{"compound": "ordered Si₀.₅Ge₀.₅", "space_group": "Fmmm", "system": "pressure: 1 GPa", "method": "DFT-LDA", "calculated VBM–CBM gap [eV]": 0.0, "expt.": "Si0.5Ge0.5 (alloy, amorphous): optical gap = 1.45 eV (film, hydrogenated a-Si,Ge:H, about 50 at.% Ge, glow discharge, Tauc plot)"}
{"compound": "SrHgF₄", "space_group": "P4/mmm", "system": "lattice fixed to that of CaHgF₄", "method": "HSE12s", "calculated VBM–CBM gap [eV]": 5.0}
{"compound": "AgScSe₂", "space_group": "R3̄m", "method": "r2SCAN meta-GGA", "calculated VBM–CBM gap [eV]": 1.2}
{"compound": "AgInAt₄", "space_group": "I4̄", "system": "biaxial ε_∥ = +0.8%, (001) plane", "method": "TASK", "calculated VBM–CBM gap [eV]": 2.4}
{"compound": "Ga6AsP3Sb2", "space_group": "P1", "method": "HSE12s", "calculated VBM–CBM gap [eV]": 1.4}
{"compound": "WRu₃", "space_group": "P6₃/mmc", "method": "HISS", "calculated VBM–CBM gap [eV]": 0.0}
{"compound": "NaVCl₆", "space_group": "R3̄", "method": "r2SCAN meta-GGA", "calculated VBM–CBM gap [eV]": 1.1}
{"compound": "Ag₂Ga₂STe₃", "space_group": "C2", "system": "pressure: 4.5 GPa", "method": "HISS+SOC", "calculated VBM–CBM gap [eV]": 2.0}
{"compound": "CsNa2BiF6", "space_group": "R3", "method": "HSE06 hybrid DFT", "calculated VBM–CBM gap [eV]": 6.4}
{"compound": "Pt₂InF₈", "space_group": "C2/m", "method": "HISS", "calculated VBM–CBM gap [eV]": 0.0}
{"compound": "Tl₂H₂I₃Br", "space_group": "Fmm2", "method": "HSE06 hybrid DFT", "calculated VBM–CBM gap [eV]": 2.6}
{"compound": "CuAgB2S2Se2", "space_group": "C2", "system": "-1.6% biaxial strain in the (010) plane", "method": "HISS", "calculated VBM–CBM gap [eV]": 3.1}
{"compound": "KNa₂POS₃", "space_group": "Cm", "system": "biaxial ε_∥ = +3%, (001) plane", "method": "revM06", "calculated VBM–CBM gap [eV]": 5.8}
{"compound": "LuTaO₄", "space_group": "I4₁/a", "method": "DD-r²SCANH", "calculated VBM–CBM gap [eV]": 7.0}
{"compound": "In2AlBAs4", "space_group": "Amm2", "method": "DFT-LDA", "calculated VBM–CBM gap [eV]": 0.0}
{"compound": "Au₈Sn", "space_group": "I4/mmm", "system": "lattice fixed to that of Pt₈Sn", "method": "r²SCAN+rVV10", "calculated VBM–CBM gap [eV]": 0.0}